Formula  Space group  Case  Theory  Remark  Result
MnZnTe2  R3m, #160  neutral tellurium-on-manganese antisite (TeMn), 28-atom simulation cell  HSEsol  not the ground state; doubtful: the run may have ended in a false, metastable or unconverged electronic or spin state  net spin magnetization integrated over the cell 28 μB
Cd6Se5Te  P1, #1  neutral cadmium vacancy (VCd) (site 6 of 6), 24-atom simulation cell  PBEsol  doubtful  net spin magnetization integrated over the cell 0.336 μB; highest spin moment of any atom 0.062 μB
YScAl4N6  Cm  C substituting for N (next to 2 Al), 8.33% C  PBE  -  net spin magnetization integrated over the cell 0.997 μB; highest spin moment of any atom 0.317 μB
In2ScGaO6  R3, #146  substitutional cadmium on the gallium site (CdGa), 1 out of 4  PBEsol  -  net spin magnetization integrated over the cell 1 μB; highest spin moment of any atom 0.107 μB
H12CrN4Cl2I  C2/m, #12  neutral iodine-on-chlorine antisite (ICl), 40-atom simulation cell  LDA  -  net spin magnetization integrated over the cell 6 μB; highest spin moment of any atom 3.144 μB
CdMnS2  R3m  In substituting for Mn, 25% In  RPBE+U  doubtful: the moment doesn't fit the electron count, so bands are partly filled on this k-mesh  net spin magnetization integrated over the cell 14.31 μB; highest spin moment of any atom 4.487 μB
zinc-blende InSb  F-43m  neutral Sb vacancy, 32-atom cell  HSE06  doubtful  net spin magnetization integrated over the cell 1 μB
A-type Y2O3  P-3m1, #164  substitutional nitrogen on the oxygen site (NO) (6-fold site), +1% (0001) epitaxial strain, dopant fraction 1/18  PBE  -  net spin magnetization integrated over the cell 1.004 μB; highest spin moment of any atom 0.509 μB
CsKBr2  R-3m, #166  neutral potassium vacancy (VK), 28-atom simulation cell  PBE  -  net spin magnetization integrated over the cell 0.997 μB; highest spin moment of any atom 0.081 μB
GaAl2Sb3  P3m1, #156  neutral antimony-on-aluminum antisite (SbAl) (site 4 of 4), 36-atom simulation cell  r2SCAN  doubtful  net spin magnetization integrated over the cell 0.123 μB; highest spin moment of any atom 0.018 μB
CaC2-type BaO2  -  substitutional sodium on the barium site (NaBa), 1 out of 8  r2SCAN+D3(BJ)  -  net spin magnetization integrated over the cell 1 μB; highest spin moment of any atom 0.087 μB
Ge3Si3N8  P-6, #174  neutral nitrogen vacancy (VN) (next to 3 Ge), 28-atom simulation cell  r2SCAN  -  net spin magnetization integrated over the cell 1 μB; highest spin moment of any atom 0.142 μB
LiMgH3  R3c  neutral Li-on-Mg antisite, 70-atom cell  PBE  -  net spin magnetization integrated over the cell 1 μB; highest spin moment of any atom 0.029 μB
ecandrewsite (ZnTiO3)  -  substitutional antimony on the titanium site (SbTi), 1 out of 8  PBE  -  net spin magnetization integrated over the cell 0.927 μB; highest spin moment of any atom 0.101 μB
Zn3S2Se  R3  In substituting for Zn (site 4 of 4), 1 in 12  LDA  doubtful: the moment doesn't fit the electron count, so bands are partly filled on this k-mesh  net spin magnetization integrated over the cell 0.875 μB; highest spin moment of any atom 0.365 μB
ZrRuO4  Cmmm, #65  neutral zirconium vacancy (VZr), 24-atom simulation cell  PBE  doubtful: the moment doesn't fit the electron count, so bands are partly filled on this k-mesh  net spin magnetization integrated over the cell 0.946 μB; highest spin moment of any atom 0.993 μB
InGa3Al2N6  P3m1, #156  substitutional germanium on the nitrogen site (GeN) (site 3 of 6), 1 out of 18  PBEsol  doubtful: the moment doesn't fit the electron count, so bands are partly filled on this k-mesh  net spin magnetization integrated over the cell 0.625 μB; highest spin moment of any atom 0.069 μB
high-temperature clinoenstatite (MgSiO3)  -  substitutional nitrogen on the oxygen site (NO) (3-fold site), 8.33% N doping  PBEsol  -  net spin magnetization integrated over the cell 1 μB
In4Al3GaSe12  R3, #146  neutral indium vacancy (VIn) (site 1 of 4), 40-atom simulation cell  PBE  doubtful: the moment doesn't fit the electron count, so bands are partly filled on this k-mesh  net spin magnetization integrated over the cell 1.384 μB; highest spin moment of any atom 0.146 μB
GaAlP2  R3m  neutral Al-on-P antisite (next to 3 Ga and 1 P), 28-atom cell  PBE  doubtful  net spin magnetization integrated over the cell 0.205 μB; highest spin moment of any atom 0.015 μB
ZrTiSi2O8  Pm, #6  substitutional nitrogen on the oxygen site (NO) (site 5 of 6), 12.5% N doping  LDA  -  net spin magnetization integrated over the cell 1 μB; highest spin moment of any atom 0.494 μB
CuGaI4  I-4, #82  substitutional tin on the gallium site (SnGa), 1 out of 5  PBEsol  -  net spin magnetization integrated over the cell 1 μB; highest spin moment of any atom 0.150 μB
SiC  Imm2, #44  substitutional nitrogen on the carbon site (NC), +2.25% equibiaxial strain parallel to (110), N doping level 6.25%  HSE06  doubtful  net spin magnetization integrated over the cell 0.250 μB; highest spin moment of any atom 0.009 μB
CoCrS2Br2  -  neutral cobalt vacancy (VCo) in a sheet, 36-atom simulation cell  PBE  doubtful  net spin magnetization integrated over the cell 14.33 μB